Computed values

1. Si(100)-(2×1) with two F atoms per dimer, one at each end, C atom (in C6H18N3Ti; bonded to 3 H and N; one of 6 alike) of reacted Ti(NMe2)4 (split into C6H18FN3Ti (with F from the slab, with no bond to the surface) and C2H6N (on Si)), adsorption density 0.85 nm⁻²: r²SCAN+rVV10 (remark: other products may be lower) minimum C–H bond length 1.09 Å, d<sub>max</sub>(C–H) 1.10 Å, length of the C–N bond 1.44 Å, height above the topmost non-hydrogen atom of the adsorbate-free surface 3.2 Å